Simulation summary

compound & space group & case & functional & remark & result \\
\hline
gas-phase reaction SnI4 + H2O → SnI3(OH) + HI & - & - & ωB97M(2)//PBE0-D3(BJ) & not checked against measurements & 298 K reaction enthalpy 84.3 kJ/mol \\
CHCHCHCHCHCO* on Rh(111) & - & - & RPBE//rev-vdW-DF2 & the same calculation in rev-vdW-DF2 missed its lab check & reaction energy to form it from the gases CH$_4$, H$_2$O and H$_2$ 7.97 eV \\
lone C ad-atom on Al(111) & - & - & r2SCAN+rVV10 & not checked against measurements & energy of adsorption from the free atom (negative for stable adsorption) -6.594 eV \\
an intermediate of the gas-phase ligand exchange Nb(CH3)3Cl2 + BH3 → NbH(CH3)3Cl + BH2Cl & - & singlet, with both the old and the new bonds & ωB97M-V//ωB97X-D3(BJ) & not checked against measurements & 298 K enthalpy referenced to the isolated reactants -83.7 kJ/mol \\
breaking of the silicon-silicon bond in Si(OH)$_3$-SiH$_3$ (a molecular model of silicon) by the OH⁻ ion in water & - & 6 further explicit waters, etchant at 1 mol/L, associative path & ωB97M-V/C-PCM//B3LYP-D4 & this method missed its lab check & Gibbs free energy of the product complex relative to the separated reactants at 25 °C -126.7 kJ/mol \\
monolayer WS2 on a polar monolayer of CuInP2Se6 & - & 2×2 on 1×1 cells, the polar layer strained to fit, the polar layer's dipole towards WS2, which lies on its side with the Cu & optB86b-vdW & not checked against measurements & E$_{VBM}$ − E$_{vac}$ (top side) -5.469 eV; conduction band minimum relative to the top vacuum level -4.393 eV \\
perovskite BaTiO3 & - & (110) film at 0% biaxial strain, space group R3m, pseudocubic axes a ≤ b, single domain at 0 K and fixed strain & r2SCAN+rVV10 with PBEsol's Born charges and ε∞ & this method missed its lab check; the cell is polar, so this may be a frozen ferroelectric's response & average static dielectric constant 48.0; static relative permittivity along the film normal 37.8; ε$_a$(0) 47.6; static dielectric constant along b 47.6; c-axis static dielectric constant 48.8 \\
a-In–Ga–Zn–O with cation ratio In:Ga:Zn = 2:1:3 & - & O atom (bonded to 2 In, 1 Ga and 1 Zn; 3.81 Å from the defect) at an O vacancy holding one H (charge +1; as H on metal; the missing O was bonded to 1 In, 1 Ga and 2 Zn; nearest metals Ga at 1.8 Å, Zn at 2.0 Å, Zn at 2.4 Å, In at 2.6 Å and Zn at 3.5 Å) & r²SCAN & not checked against measurements; a learned potential made the glass; without the cell's charged background, about 0.2 eV higher per unit of positive charge; with the core hole its sign may differ & O 1s XPS binding energy shift (initial-state approximation) referenced to the mean of all O sites in the defect-free film 0.85 eV; initial-state O 1s core-level binding energy shift relative to the same atom in the defect-free structure 0.07 eV \\
Mo & Im-3m & step along [01-1] (that of faces tilted towards (111)) on the (211) surface, unreconstructed, one layer high, from the vicinal (533) surface with terraces 14.4 Å wide, mean over the Mo atoms with 12 neighbours within 3.25 Å & GGA-PBEsol & - & outward relaxation perpendicular to the vicinal surface relative to the bulk-terminated position 0.03 Å; average bond length change relative to bulk -1.1 %; centroid of the occupied d-projected DOS with respect to E$_F$ -2.62 eV \\
gas-phase dissociative electron attachment e⁻ + InH2(OEt) → InH(OEt) + H⁻ & - & - & r2SCAN-D4//ωB97X-D3(BJ) & not checked against measurements & thermodynamic energy threshold E$_{thr}$ at 0 K 2.12 eV \\
cleavage of CHCCHCHCC* into CHCCH* and CHCC* on IrSi(011) terminated by Si (axis convention b < a < c) & - & - & r2SCAN+rVV10//rev-vdW-DF2 & not checked against measurements & ΔE$_r$ (each adsorbed species calculated separately) 0.84 eV \\
gas-phase reaction SbH2Cl → SbH + HCl & - & - & transition-state theory on PBE0-D3(BJ)//ωB97M-V & not checked against measurements; the products need a change of spin & log10 k∞ (s⁻¹) at 200 °C -8.6; log10 k∞ (s⁻¹) at 300 °C -4.6; log10 k∞ (s⁻¹) at 400 °C -1.9 \\
Br(ads) on H-precovered Ru(0001) (fcc-site H, θ_H = 1 ML) & - & coverage 0.99 per nm² & vdW-DF2 & a bond of the surface opens & shortest Br-Ru bond length between adsorbate and surface 2.76 Å \\
the gas-phase dissociation AlMe2(nBu)⁺ → AlMe(nBu)⁺ + CH3 & - & - & ωB97M-V//ωB97X-D3(BJ) & not checked against measurements & 0 K dissociation energy 1.01 eV \\
monoclinic hafnia & P2$_1$/c & O-site S paired with the H interstitial (S$_{\mathrm{O}}$–H$_{\mathrm{i}}$), charge +1, on the O site with 3 Hf at 2.04 to 2.14 Å, atom: Hf with 6 O at 2.04 to 2.27 Å and 1 S at 2.57 Å, 2.6 Å from the defect & PBEsol ΔSCF on r2SCAN geometries & such values missed their lab check, which had only other elements; the frozen core may make Hf's shifts 10 to 20% too large & Hf 4f core-level shift relative to the perfect crystal 0.15 eV \\
aqueous-phase water attack that breaks the Si-N bond of the Si oxynitride model cluster Si(OSiH$_3$)$_2$(NH$_2$)-NHSiH$_3$ & - & 3 further explicit waters, in pure water, an alternative to the lowest path found, associative path & ωB97M-V/C-PCM//B3LYP-D4 & this method missed its lab check; ωB97M-V's Si-N barriers are far below those from measured etch rates & ΔG‡ at 25 °C (maximum rise in G from the reactants or any prior minimum) 95.9 kJ/mol \\